DFT results

r2SCAN gives YbRu (Pm-3m) a bulk elastic modulus of 118 GPa.
r2SCAN predicts that LaCu2 (P6/mmm) has a bulk elastic modulus of 72 GPa.
r2SCAN gives ScRuAl<sub>5</sub> intermetallic (No. 123) a bulk elastic modulus of 109 GPa.
r2SCAN gives Pd<sub>2</sub>Ge (palladium germanide) (No. 139) a bulk elastic modulus of 153 GPa.
r2SCAN gives Au<sub>8</sub>Al<sub>3</sub> intermetallic (No. 167) a bulk elastic modulus of 144 GPa.
r2SCAN predicts that Pt4Ge3Si (Pm) has a bulk elastic modulus of 164 GPa.
r2SCAN gives ordered ZnTe<sub>0.5</sub>S<sub>0.5</sub> (No. 115) a bulk elastic modulus of 61 GPa.
r2SCAN gives Ca<sub>4</sub>MgS<sub>5</sub> (calcium magnesium sulfide) (No. 71) a bulk elastic modulus of 64 GPa.
r2SCAN gives IrZn<sub>3</sub> intermetallic (No. 139) a bulk elastic modulus of 168 GPa.
r2SCAN predicts that LaMn<sub>2</sub>GeN (No. 63) has a bulk elastic modulus of 96 GPa.
r2SCAN predicts that MnTa<sub>3</sub>S<sub>6</sub> (manganese tantalum sulfide) (No. 182) has a bulk elastic modulus of 80 GPa.
r2SCAN gives V<sub>12</sub>Rh<sub>3</sub>Si (vanadium rhodium silicide) (No. 47) a bulk elastic modulus of 227 GPa.
r2SCAN predicts that Pd4AgTe (P21/m) has a bulk elastic modulus of 106 GPa.
r2SCAN+rVV10 gives (NH4)2Nd2(CO3)(C2O4)3·2H2O (P-1) a bulk elastic modulus of 39 GPa.
r2SCAN+rVV10 predicts that SnHPO<sub>4</sub> (No. 14) has a bulk elastic modulus of 33 GPa.
r2SCAN gives MgGa<sub>7</sub> intermetallic (No. 225) a bulk elastic modulus of 57 GPa.
r2SCAN+rVV10 gives NiIrSe<sub>4</sub> (nickel iridium selenide) (No. 12) a bulk elastic modulus of 66 GPa.
r2SCAN predicts that Ca<sub>2</sub>Ag intermetallic (No. 140) has a bulk elastic modulus of 30 GPa.
r2SCAN predicts that Sr<sub>3</sub>Ga<sub>3</sub>Al<sub>8</sub> intermetallic (No. 71) has a bulk elastic modulus of 51 GPa.
r2SCAN gives Sc7As2Te2 (Imm2) a bulk elastic modulus of 79 GPa.
r2SCAN gives Y<sub>8</sub>CSe<sub>3</sub>S<sub>3</sub> (No. 166) a bulk elastic modulus of 82 GPa.
r2SCAN+rVV10 predicts that CuC<sub>2</sub>S<sub>2</sub>O<sub>6</sub>F<sub>6</sub> (No. 2) has a bulk elastic modulus of 21 GPa.
r2SCAN gives ThRh<sub>4</sub>B<sub>4</sub> (thorium rhodium boride) (No. 137) a bulk elastic modulus of 249 GPa.
r2SCAN gives RuIrP (ruthenium iridium phosphide) (No. 216) a bulk elastic modulus of 283 GPa.